We ran DFT (LDA) on a substitutional mercury impurity at the gallium site in In3GaO6 (space group R3) (on 1 of 4 sublattice sites) and found that its substitution energy E_sub is 5.71 eV.

We ran PET-OMat-S (machine-learned potential) on Zr substituting for Nb in Nb (space group Im-3m) (1 in 32) and found that its substitution energy E_sub is 0.29 eV.